Computed values

formula & space group & case & method & surface energy per unit area [J/m^2] \\
\hline
half-Heusler BiPtCe & - & (110) surface & r2SCAN meta-GGA & 1.0 \\
CaBe2Ge2-type Ni2ThP2 & - & (112) surface, nonmagnetic calculation & r2SCAN meta-GGA & 1.2 \\
GaCo4Fe7 & C2/m & (001) surface & r2SCAN meta-GGA & 2.4 \\
GaZnAgSe3 & C2221 & (310) surface & r²SCAN+rVV10 & 0.5 \\